Simulation summary

With a test of r²SCAN+rVV10's magnetic order (no splitting calculated), we obtain for Cl$_{6}$ReTl$_{2}$ in Fm$\bar{3}$m an average altermagnetic spin splitting (HSE06) of 0.000 eV.